Simulation summary

optPBE-vdW run on orthorhombic RbPbIBr₂ (Cmc2₁) finished: electron band mass = 0.49 m0